Simulation summary

* P2Se5 (phosphorus pentaselenide) [Fdd2], +2.4% biaxial strain in the (100) plane: DFT-HSE06 computed band-gap energy 1.3 eV